{"formula": "I4mm BaSrTi2O6(100) [perovskite (110)]/Fm-3m PbTe(110) heterointerface", "xc": "r2SCAN+rVV10 with HSE06 band edges", "valence offset (film less substrate) [eV]": -2.77, "conduction offset (film less substrate) [eV]": 0.152}
{"formula": "R-3c Al2O3(0001) with a R-3m Sb2Te3(0001) overlayer", "xc": "r2SCAN+rVV10", "work of separation [J/m²]": 0.424, "shortest distance across [Å]": 3.00, "interface dipole [eV]": -0.717}